DFT results

Compound & Space group & Theory & Remark & net spin moment [Bohr magnetons per atom] \\
\hline
CoSn2 & I4/mcm & r2SCAN & - & 0.00 \\
MgGa₂Te₄ & I4̄ & r2SCAN & - & 0.00 \\
MnIn₈(PF₆)₇F₆ & P1 & r2SCAN & the magnetic order is undecided & 0.03 \\
Ca5Al2Sb6 & Pbam & HSE06 & - & 0.00 \\
Cr₈Hf₇VF₄₈ & I4/mmm & r2SCAN+U & the magnetic order is undecided & 0.04 \\
SrInP & P4/nmm & rev-vdW-DF2 & - & 0.00 \\
Ca₇Pt₂₄GeO₄₈ & Cmm2 & HSE06 & - & 0.00 \\
CaWO₄ & C2/c & r2SCAN & - & 0.00 \\
Hf₃₆AlSn₁₈P₁₇ & P3̄m1 & r2SCAN & - & 0.00 \\
Ti₃Al₂O & P4₁32 & r2SCAN & - & 0.00 \\
AgIn₁₆Ga₁₅Sb₃₂ & I4̄m2 & r2SCAN+rVV10 & - & 0.00 \\
Bi₃₁CrO₃₂Se₁₆ & Cmm2 & r2SCAN & the magnetic order is undecided & 0.04 \\
YGaS₃ & Ama2 & r2SCAN+rVV10 & - & 0.00 \\
Ni₇P₄ & P6̄m2 & r2SCAN & - & 0.00 \\
Bi₂MgTe₄ & R3̄m & vdW-DF-cx & - & 0.00 \\
Y₄As₂O & I4/mmm & r2SCAN+rVV10 & - & 0.00 \\